## gas-phase dissociative ionization e⁻ + SnEtCl3 → SnEtCl2⁺ + Cl + 2 e⁻
CCSD(T)//ωB97X-D3(BJ) results
remark: not checked against measurements
thermochemical threshold energy at 0 K: 11.43 eV

## elementary step HF* → F* + H* on the Si-terminated TaSi₂(101̄2) surface bearing 19.6 pre-adsorbed F per nm², 1.53 nm² cell
optB88-vdW//rev-vdW-DF2 results
remark: the same calculation in rev-vdW-DF2 missed its lab check on clean surfaces' barriers; the layer has a lower arrangement that the search missed; the surface itself rearranges; counts from the reactant's rearranged layer; the top may be too high, as its layer is in a higher form than the reactant's; may include a further rebuilding of the surface; a lower path, on which other bonds change too, may exist; it binds differently on the clean surface
energy of the transition state less that on the clean surface, both relative to the gas: 1.56 eV

## α-SiO₂ (quartz) (101̄0) with 7.6 vicinal Si–OH per nm², etch step (*O)2SiF2 + Cl2(g) → (*O)SiClF2 + *OCl (Cl2 breaking the Si-O back bond; once the site has reacted with 1 HF), 1.31 nm² cell
HSE06-D3(BJ)//r²SCAN+rVV10 results
remark: r2SCAN+rVV10 missed its lab check on barriers; a lower path may exist
activation barrier (from the adsorbed state): 3.39 eV
transition-state energy (relative to the separated reactants): 3.06 eV
reverse barrier: 0.96 eV
overall barrier (largest rise from any state to a later one): 3.39 eV

## aluminum nitride (AlN) (space group P6₃mc), Ga on Al's site at the perfect basal screw dislocation, Burgers vector 1/3⟨11-20⟩, line along ⟨11-20⟩, core structure: shuffle set, in the middle of a six-membered ring, one defect per 12.4 Å of line
r²SCAN results
remark: this method missed its lab check in Si
binding energy to the dislocation (positive if they attract, Fermi level 0.28 eV above the valence band): 0.24 eV
binding energy to the dislocation (positive if they attract, Fermi level 4.6 eV above the valence band): 1.24 eV

## tantalum nitride (Ta₅N₆) (space group P6₃/mcm), C trapped at a vacancy of N, C next to 5 Ta and 1 N
r²SCAN results
remark: the real crystal is probably full of vacancies, unlike this ideal one
vibrational energy ħω of C in the fixed host (lowest of three modes): 65 meV
vibrational energy ħω of C in the fixed host (middle of three modes): 94 meV
vibrational energy ħω of C in the fixed host (highest of three modes): 94 meV

## monoclinic HfO2 (space group P21/c), N on O's site next to Y on Hf's site, charge -1, spin 1/2, on the O site with 4 Hf at a mean 2.20 Å, about C1 symmetry, nucleus: O with 3 Hf at 2.13 to 2.19 Å and 1 Y at 2.24 Å, 2.73 Å from the atom with the most spin
HSE results
remark: this charge is never the stable one
net p spin on the atom (in its PAW sphere): 0.018 electrons

## Zr(C2H5)Cp2Cl adsorbed on Al-terminated D023-ZrAl3(110)
rev-vdW-DF2 results
remark: this method missed its lab check
formation energy (against Zr(s), CH4(g), HCl(g) and H2(g)): 8.50 eV

## RuAl (space group Pm-3m), randomly placed Nb atoms on Al sites, 2.8 per 100 lattice sites, or 6% of the Al sites
GGA-PBEsol results
density: 8.19 g/cm³
volume change from the perfect crystal with as many sites (uncertain by 0.5 points or more): 1.2 %

## HF₂⁻-mediated Ge–Si bond scission in the SiGe model cluster GeH₂(SiH₃)-SiH₃ in water, 2 further explicit waters, etchant at 1 mol/L, direct path with no adduct
LC-ωPBE-D3(BJ)/SMD//B3LYP-D4 results
remark: this method missed its lab check; ωB97M-V's barriers for Ge and SiGe are far above those from measured etch rates
Gibbs energy barrier at 25 °C (largest rise from the reactants or any minimum reached first): 168.5 kJ/mol
log10 of the Eyring rate per bond in s⁻¹ (25 °C, 1 mol/L of etchant): -16.7

## reaction HCOOH* → CHOH* + O* on Rh(111) precovered with 1.3 hfac per nm², 1.57 nm² cell, hfac: hexafluoroacetylacetonate
RPBE//rev-vdW-DF2 results
remark: the barrier may be too high, as the path starts above the reactants' lowest state
activation barrier from the adsorbed reactant: 1.26 eV
reverse activation barrier from the separately adsorbed products: 0.70 eV

## adsorbate-free Pt(111), surface Pt atom (bonded to 9 Pt, and to Al of the adsorbate; 0.1 Å above the adsorbate-free surface's top heavy atom; one of 3 alike) beside reacted AlMe3 (split into CH3Al (on Pt) and 2 × CH3 (on Pt)), coverage 0.94 per nm²
PBEsol ΔSCF on r²SCAN+rVV10 geometries results
remark: its lab check passed, but had no case like this; other products may be lower
core-level Pt 4f7/2 binding energy (from the Fermi level, calibrated to one measured line): 71.04 eV
core-level Pt 4f7/2 binding-energy shift (relative to the substrate's own line): -0.03 eV

## SiF₂I₂* → SiF₂I* + I* on Si/Ti-terminated Ti₅Si₃(0001)
rev-vdW-DF2 results
remark: this method missed its lab check; the program warned about an electronic state; it probably has a faster way to split
energy of the transition state relative to the gas-phase reactant: -2.55 eV

## fluorinated α-Al₂O₃(11̄02) with 8.2 terminal and 8.2 bridging F per nm², surface Al atom (bonded to 3 F, and to Cl of the adsorbate; 0.4 Å above the adsorbate-free surface's top heavy atom) beside reacted HfCl4 (split into Cl3Hf (on F) and Cl (on Al)), coverage 0.82 per nm²
r²SCAN+rVV10 results
remark: the surface is metastable, as it has a lower form; other products may be lower
shortest bond length Al-F: 1.63 Å
longest bond length Al-F: 1.90 Å
bond length Al-Cl (to the adsorbate): 2.04 Å

## a-GaZnO (Ga:Zn = 5:1), Ga atom (bonded to 3 O and 1 H; to 4 O without the defect; 1.65 Å from the defect) at an O vacancy holding one H (charge +1; as H on metal; the missing O was bonded to 3 Ga and 1 Zn; nearest metals Ga at 1.7 Å, Ga at 2.1 Å, Ga at 2.3 Å, Zn at 2.8 Å and Ga at 3.5 Å)
r²SCAN results
remark: not checked against measurements; a learned potential made the glass; without the cell's charged background, about 0.2 eV higher per unit of positive charge; with the core hole its sign may differ
initial-state Ga 1s binding-energy shift (relative to its element's mean in the defect-free film): 0.64 eV
initial-state Ga 1s binding-energy shift (relative to the same atom without the defect): 0.64 eV

## amorphous In-Ga oxide (In:Ga = 2:1), In atom (bonded to 5 O; 2.32 Å from the defect) at an O vacancy with one H 4.3 Å away (charge -1; as H on metal; the missing O was bonded to 2 In and 1 Ga; the metals nearest to the vacant site are In at 1.8 Å, In at 2.0 Å, In at 2.2 Å, In at 2.3 Å and In at 3.8 Å)
LAK on r²SCAN geometries results
remark: such values missed their lab check, which had only other elements; a learned potential made the glass; it may ionize in a larger cell; metals trap two of the electrons, and in HSE06 such forms are almost never as stable as charge +1
quadrupole coupling C_Q of ¹¹⁵In: 193 MHz

## a-In-W-Zn-O (In:W:Zn = 3:1:2) containing an H_i defect, mean over samples
DD-PBE0 + transition-state theory with r²SCAN prefactors results
remark: a learned potential made the glass; the activation energy is too high, to judge by measurements on In-Ga-Zn oxides
activation energy of the defect's diffusivity (charge +1, 100 to 400 °C): 1.18 eV

## polar o-phase (Pca21) Hf₀.₅Zr₀.₅O₂ (010) film with 6 layers of metal ions and vacuum on both sides, polar axis c, Hf and Zr in alternate planes, 2×1 cell, bare, doped with 2 Gd for Hf and 1 O vacancy per 53 Å² cell, dopants in the outermost cation layer
PBEsol on r²SCAN+rVV10 geometries results
remark: the same calculation in r2SCAN+rVV10 missed its lab check; the doped film is only metastable with the dopants in the middle; includes a rearrangement of a face with the dopants in the middle
segregation energy from the film's middle (negative if favorable): 0.068 eV per Gd

## hydroxylated anatase TiO2(001), with 4.7 terminal OH per nm², surface Ti atom (bonded to 5 O, and to F of the adsorbate; 1.7 Å below the adsorbate-free surface's top heavy atom; Ti-O 1.89 to 2.03 Å, Ti-adsorbate F 2.07 Å) beside intact adsorbed MoF6, coverage 0.78 per nm²
r²SCAN on r²SCAN+rVV10 geometries results
remark: the real surface's full reconstruction is left out; at best metastable, as a reacted form is lower
Bader charge of Ti (ground state): 2.34 e
Bader charge of Ti (with the core hole, counting its charge): 2.13 e

## unsupported (001) nanosheet comprising 6 cationic layers of m-Hf₀.₅Zr₀.₅O₂ (P21/c), Hf and Zr in alternate planes, 2×1 cell, bare, doped with 1 La for Hf and 1 F for O per 53 Å² cell, dopants in the outermost cation layer at the face with the lower vacuum level before doping
r²SCAN+rVV10 results
remark: not checked against measurements
shortest distance from La to F: 2.70 Å
mean change in the bond vectors far from the dopants: 0.00 Å

## InAl3P4 (space group P-43m), Rh on Al's site, an ordered alloy
HSE results
distance from the Rh atom to its nearest neighbour, P (charge -1): 2.31 Å
displacement of the Rh atom from the lattice site (charge -1): 0.21 Å
distance from the Rh atom to its nearest neighbour, P (charge -2): 2.35 Å
displacement of the Rh atom from the lattice site (charge -2): 0.08 Å

## otherwise adsorbate-free Si(001)(2×1), band of the Si-Cl stretch of Cl bonded to Si (one mode per cell) at the reacting site before the step Cl* + H* → HCl(g) (at the two atoms of one dimer (Si-Cl and Si-H)), 2.4 nm² cell
r²SCAN+rVV10 results
harmonic wavenumber: 522 cm-1
harmonic wavenumber with D in place of H: 534 cm-1

## gas-phase dissociation Co(CO)2(NO)(NMe3) → Co(CO)(NO)(NMe3) + CO
r²SCAN-D4//ωB97X-D3(BJ) results
remark: not checked against measurements
bond dissociation energy at 0 K: 1.71 eV

## barium-doped Hf₀.₅Zr₀.₅O₂ in the polar Pca2_1 phase, Ba on 3.12% of cation sites with compensating V_O on 1.56% of O sites, (001) film at +1% biaxial strain, one quasi-random Zr16Hf15BaO63 cell, uniform polarization reversal with the polar and spacer layers swapping roles
r²SCAN results
remark: the same calculation in r2SCAN+rVV10 missed its lab check; real films switch at far lower fields
intrinsic coercive field from the path's steepest slope (forward): 16.3 MV/cm
intrinsic coercive field from the path's steepest slope (backward): 8.9 MV/cm

## wurtzite BeO (space group P6₃mc), O-site vacancy next to B at the Be position, charge +1, C3v symmetry, atom: the defect's B, with 3 O as neighbours
r²SCAN results
on-site force constant (stiffest axis, with all other atoms held): 21.1 eV/Å²
on-site force constant (middle axis, with all other atoms held): 21.0 eV/Å²
on-site force constant (softest axis, with all other atoms held): 17.0 eV/Å²

## CrF3(01-12) at its fivefold site, reaction Cr(hfac)2* + F* → Cr vacancy + CrF(hfac)2(g) at a top Cr atom (originally bonded to 5 F), 1.27 nm² cell
r²SCAN+rVV10 results
remark: not checked against measurements; a state may be metastable; includes a rearrangement of the surface
desorption energy of the etch product: 5.91 eV

## Re_5 cluster on monolayer MoTe₂, lowest heaped or upright form
r²SCAN+rVV10 results
remark: the program warned about an electronic state
shortest Re-Re distance within the cluster: 2.26 Å
shortest distance to a surface Te atom: 2.58 Å
net Bader charge on the cluster: 0.38 e
net Hirshfeld spin moment on the cluster: 1.2 μB
adhesion energy against the free cluster frozen in this shape (positive if bound): 5.58 eV

## Co_W–H_ad defect pair in a free-standing trigonal-prismatic (2H) WSe₂ monolayer
rev-vdW-DF2 results
remark: such values missed their lab check
transition level above valence band (-1/-2): 1.96 eV
transition level below conduction band (-1/-2): -0.36 eV
transition level relative to the vacuum level (-1/-2): -3.36 eV

## ScAl (space group Pm-3m), interstitial O next to a vacancy of Sc
RPBE + defect scattering theory results
remark: not checked against measurements; may not be converged with the cell's size
residual resistivity in the dilute limit: 21.6 μΩ cm per at.%

## Tl-doped GaAs (F-43m, 3.4×10²⁰ cm⁻³, 1.56% of Ga sites substituted), periodic array of neutral dopants, at the undoped r2SCAN lattice, no spin-orbit coupling
r²SCAN results
remark: not checked against measurements
energy of the conduction valley at L relative to the band edge (undoped host): 0.410 eV
change on doping in the energy of the conduction valley at L relative to the band edge: 0.000 eV

## the gas-phase ion-pair formation e⁻ + RhH(chd) → Rh(chd)⁺ + H⁻ + e⁻, chd: 1,3-cyclohexadiene
CCSD(T)//ωB97X-D3(BJ) results
remark: not checked against measurements; some of this molecule's thresholds have a large triples correction
thermochemical threshold energy at 0 K: 8.10 eV

## monoclinic O₂Zr (space group P2₁/c), Y at the Zr position next to F at the O position, charge 0, on the O site with 3 Zr at 2.05 to 2.16 Å, atom: F with 2 Zr at 2.13 to 2.27 Å, 1 Y at 2.24 Å and 4 O at 2.51 to 2.76 Å, part of the defect
r²SCAN ΔSCF results
remark: such values missed their lab check, which had only other elements
core-level F 1s binding-energy shift (relative to F on O's site at charge +1): -0.24 eV
initial-state part of the F 1s shift (relative to F on O's site at charge +1): -0.32 eV
final-state (screening) part of the F 1s shift (relative to F on O's site at charge +1): 0.08 eV

## magnesium oxide (MgO), Zr at the Mg position, charge +1, spin 1/2, about D4h symmetry, nucleus: O with 5 Mg at 2.06 to 2.14 Å and 1 Zr at 2.18 Å, 2.18 Å from the atom with the most spin, mean of 4 alike
r²SCAN on HSE06 geometries results
quadrupole coupling eQVzz/h of ¹⁷O: -0.90 MHz
net spin on the atom (in its Voronoi cell): 0.061 electrons